DFT results

DFT-r2SCAN predicts that InP (F-43m, No. 216) (shear plane (111), shear direction [-1-12], remaining stresses zero) (remark: past the first instability in r2SCAN) has an elastic strain energy per atom at a shear strain of 31.5% of 251.1 meV per atom, an elastic strain energy per atom at a shear strain of 35% of 302.9 meV per atom, an elastic strain energy per atom at a shear strain of 36.8% of 328.4 meV per atom and an elastic strain energy per atom at a shear strain of 38.5% of 353.4 meV per atom.

DFT-r2SCAN predicts that SrTiO<sub>3</sub> (Pm-3m, No. 221) (cubic perovskite structure, in tension along [100], other stresses relaxed) (remark: in r2SCAN the structure is unstable, or nearly so, even before it's strained) has a stored elastic energy at 15% elongation of 154.7 meV per atom, a stored elastic energy at 17.5% elongation of 195.5 meV per atom, a stored elastic energy at 20% elongation of 237.6 meV per atom, a stored elastic energy at 22.5% elongation of 280.3 meV per atom, a stored elastic energy at 25% elongation of 323.1 meV per atom and a stored elastic energy at 27.5% elongation of 365.4 meV per atom.

DFT-r2SCAN predicts that Au (Fm-3m) (in shear on (001) along [110], other stresses relaxed) has an elastic strain energy per atom at a shear strain of 1.4% of 0.3 meV per atom, an elastic strain energy per atom at a shear strain of 3.5% of 1.6 meV per atom and an elastic strain energy per atom at a shear strain of 7% of 5.8 meV per atom.

DFT-r2SCAN predicts that Ir (Fm-3m, No. 225) (compression ∥ [111], all other σ<sub>ij</sub> = 0) has a stored elastic energy at 0.8% strain in compression of 1.9 meV per atom, a stored elastic energy at 2% strain in compression of 12.4 meV per atom, a stored elastic energy at 4% strain in compression of 52.2 meV per atom, a stored elastic energy at 6% strain in compression of 122.7 meV per atom and a stored elastic energy at 8% strain in compression of 227.1 meV per atom.

DFT-r2SCAN predicts that a periodically ordered alloy containing 1 Zn_Al per 8 Al lattice sites in AlN (P6<sub>3</sub>mc, No. 186) (hexagonal wurtzite, P3m1-symmetric Al<sub>7</sub>ZnN<sub>8</sub> cell with no net charge, stretched along [0001], free of lateral and shear stress) has a stored elastic energy at 15% elongation of 225.9 meV per atom, a stored elastic energy at 15.6% elongation of 242.0 meV per atom and a stored elastic energy at 15.9% elongation of 249.9 meV per atom.

DFT-r2SCAN predicts that Mo (Im-3m) (in uniaxial strain normal to (100), lateral lattice held) has a stored elastic energy at 1.2% elongation of 3.3 meV per atom, a stored elastic energy at 3% elongation of 20.1 meV per atom, a stored elastic energy at 6% elongation of 75.7 meV per atom and a stored elastic energy at 9% elongation of 160.1 meV per atom.

DFT-r2SCAN predicts that SiO<sub>2</sub> (P3<sub>1</sub>21, No. 152) (low-quartz structure, tension ∥ [10-10], all other σ<sub>ij</sub> = 0) has a stored elastic energy at 1% elongation of 0.3 meV per atom, a stored elastic energy at 2.5% elongation of 1.8 meV per atom, a stored elastic energy at 5% elongation of 7.2 meV per atom, a stored elastic energy at 7.5% elongation of 16.7 meV per atom, a stored elastic energy at 8.8% elongation of 23.4 meV per atom and a stored elastic energy at 10% elongation of 31.7 meV per atom.

DFT-r2SCAN predicts that CaF2 (Fm-3m) (fluorite-type structure, in tension along [100], other stresses relaxed) (remark: past the first instability in r2SCAN) has a stored elastic energy at 27.5% elongation of 388.8 meV per atom, a stored elastic energy at 30% elongation of 455.1 meV per atom, a stored elastic energy at 32.5% elongation of 525.0 meV per atom, a stored elastic energy at 35% elongation of 598.4 meV per atom, a stored elastic energy at 37.5% elongation of 674.8 meV per atom and a stored elastic energy at 40% elongation of 753.8 meV per atom.

DFT-r2SCAN predicts that Ge (Fd-3m, No. 227) (tensile axis ∥ [210], all other σ<sub>ij</sub> = 0) has a stored elastic energy at 1% elongation of 0.9 meV per atom, a stored elastic energy at 2.5% elongation of 5.3 meV per atom, a stored elastic energy at 5% elongation of 20.6 meV per atom, a stored elastic energy at 7.5% elongation of 44.4 meV per atom, a stored elastic energy at 10% elongation of 75.7 meV per atom and a stored elastic energy at 12.5% elongation of 112.4 meV per atom.

DFT-r2SCAN predicts that a periodically ordered alloy containing 1 Ge_Si per 32 Si lattice sites in Si (Fd-3m, No. 227) (cell formula Si<sub>31</sub>Ge, SG I-43m, charge 0, shear plane (111), shear direction [11-2], other σ<sub>ij</sub> = 0) has an elastic strain energy per atom at a shear strain of 21% of 132.5 meV per atom, an elastic strain energy per atom at a shear strain of 24.5% of 170.5 meV per atom, an elastic strain energy per atom at a shear strain of 28% of 210.5 meV per atom, an elastic strain energy per atom at a shear strain of 31.5% of 252.4 meV per atom, an elastic strain energy per atom at a shear strain of 33.2% of 273.6 meV per atom and an elastic strain energy per atom at a shear strain of 34.1% of 284.0 meV per atom.

DFT-r2SCAN predicts that Al (Fm-3m) (in compression along [111], other stresses relaxed) has a stored elastic energy at 12% strain in compression of 112.2 meV per atom.

DFT-r2SCAN predicts that TaC (Fm-3m, No. 225) (tensile axis ∥ [100], all other σ<sub>ij</sub> = 0) (remark: past the first instability in r2SCAN) has a stored elastic energy at 7.5% elongation of 104.8 meV per atom, a stored elastic energy at 10% elongation of 168.7 meV per atom, a stored elastic energy at 12.5% elongation of 238.5 meV per atom, a stored elastic energy at 15% elongation of 310.5 meV per atom, a stored elastic energy at 17.5% elongation of 382.0 meV per atom and a stored elastic energy at 20% elongation of 451.6 meV per atom.

DFT-PBEsol gives Fe (Im-3m) (in shear on (110) along [1-11], other stresses relaxed) an elastic strain energy per atom at a shear strain of 1.4% of 0.6 meV per atom, an elastic strain energy per atom at a shear strain of 3.5% of 3.7 meV per atom, an elastic strain energy per atom at a shear strain of 7% of 14.3 meV per atom, an elastic strain energy per atom at a shear strain of 10.5% of 30.9 meV per atom, an elastic strain energy per atom at a shear strain of 14% of 51.3 meV per atom and an elastic strain energy per atom at a shear strain of 17.5% of 73.4 meV per atom.

DFT-r2SCAN predicts that C (Fd-3m, No. 227) (tensile axis ∥ [210], all other σ<sub>ij</sub> = 0) has a stored elastic energy at 1% elongation of 1.9 meV per atom, a stored elastic energy at 2.5% elongation of 12.0 meV per atom, a stored elastic energy at 5% elongation of 46.4 meV per atom, a stored elastic energy at 7.5% elongation of 100.2 meV per atom, a stored elastic energy at 10% elongation of 170.3 meV per atom and a stored elastic energy at 12.5% elongation of 253.9 meV per atom.

DFT-r2SCAN gives WSi<sub>2</sub> (I4/mmm, No. 139) (C11b-type, [001] tensile loading, transverse and shear stresses relaxed) (remark: past the first instability in r2SCAN) a stored elastic energy at 10% elongation of 167.0 meV per atom, a stored elastic energy at 12.5% elongation of 239.4 meV per atom, a stored elastic energy at 15% elongation of 315.7 meV per atom, a stored elastic energy at 17.5% elongation of 393.7 meV per atom and a stored elastic energy at 20% elongation of 470.7 meV per atom.

DFT-r2SCAN predicts that La<sub>2</sub>O<sub>3</sub> (P-3m1, No. 164) (A-type structure, in shear on (0001) along [-12-10], other stresses relaxed) (remark: the indices depend on the axes' setting, which may be turned 180° about c from the usual one) has an elastic strain energy per atom at a shear strain of 21% of 70.2 meV per atom.

DFT-r2SCAN gives ZrB2 (P6/mmm) (AlB2-type structure, in shear on (10-11) along [-12-10], other stresses relaxed) an elastic strain energy per atom at a shear strain of 29.8% of 532.8 meV per atom.

DFT-r2SCAN predicts that MgO (Fm-3m, No. 225) (shear plane (110), shear direction [1-10], remaining stresses zero) (remark: past the first instability in r2SCAN) has an elastic strain energy per atom at a shear strain of 17.5% of 83.5 meV per atom, an elastic strain energy per atom at a shear strain of 21% of 112.9 meV per atom, an elastic strain energy per atom at a shear strain of 24.5% of 143.4 meV per atom, an elastic strain energy per atom at a shear strain of 28% of 174.1 meV per atom and an elastic strain energy per atom at a shear strain of 31.5% of 204.0 meV per atom.

DFT-r2SCAN gives Ga<sub>2</sub>O<sub>3</sub> (C2/m, No. 12) (β-gallia-type structure, axes b < c < a, β = 104°, in hydrostatic tension) a strain energy at 0.8% mean linear strain of 3.1 meV per atom, a strain energy at 2% mean linear strain of 19.8 meV per atom and a strain energy at 3% mean linear strain of 43.3 meV per atom.

DFT-r2SCAN gives Nb (Im-3m, No. 229) (tensile axis ∥ [110], all other σ<sub>ij</sub> = 0) (remark: the structure may change to another form before the highest stress) a stored elastic energy at 3.1% elongation of 1.8 meV per atom, a stored elastic energy at 3.8% elongation of 2.4 meV per atom, a stored elastic energy at 5% elongation of 4.7 meV per atom, a stored elastic energy at 7.5% elongation of 15.5 meV per atom, a stored elastic energy at 10% elongation of 33.9 meV per atom and a stored elastic energy at 12.5% elongation of 60.8 meV per atom.

DFT-r2SCAN gives ZrO<sub>2</sub> (P4<sub>2</sub>/nmc, No. 137) (tetragonal structure, in shear on (011) along [100], other stresses relaxed) an elastic strain energy per atom at a shear strain of 5.2% of 3.2 meV per atom and an elastic strain energy per atom at a shear strain of 7% of 0.9 meV per atom.

DFT-r2SCAN gives Cu (Fm-3m) (in shear on (110) along [1-10], other stresses relaxed) an elastic strain energy per atom at a shear strain of 1.4% of 0.2 meV per atom, an elastic strain energy per atom at a shear strain of 3.5% of 1.3 meV per atom, an elastic strain energy per atom at a shear strain of 7% of 4.8 meV per atom, an elastic strain energy per atom at a shear strain of 10.5% of 10.1 meV per atom, an elastic strain energy per atom at a shear strain of 12.2% of 13.2 meV per atom and an elastic strain energy per atom at a shear strain of 14% of 16.4 meV per atom.

DFT-r2SCAN predicts that GaP (F-43m) (in tension along [110], other stresses relaxed) has a stored elastic energy at 1% elongation of 0.9 meV per atom, a stored elastic energy at 2.5% elongation of 5.6 meV per atom, a stored elastic energy at 5% elongation of 21.4 meV per atom, a stored elastic energy at 7.5% elongation of 45.7 meV per atom, a stored elastic energy at 10% elongation of 77.1 meV per atom and a stored elastic energy at 12.5% elongation of 114.2 meV per atom.

DFT-r2SCAN gives SiC (P6<sub>3</sub>mc, No. 186) (4H structure, compressive strain applied along [0001], other strain components free to relax) a stored elastic energy at 0.8% strain in compression of 1.2 meV per atom, a stored elastic energy at 2% strain in compression of 7.6 meV per atom, a stored elastic energy at 4% strain in compression of 30.9 meV per atom, a stored elastic energy at 6% strain in compression of 70.9 meV per atom, a stored elastic energy at 8% strain in compression of 128.0 meV per atom and a stored elastic energy at 10% strain in compression of 202.5 meV per atom.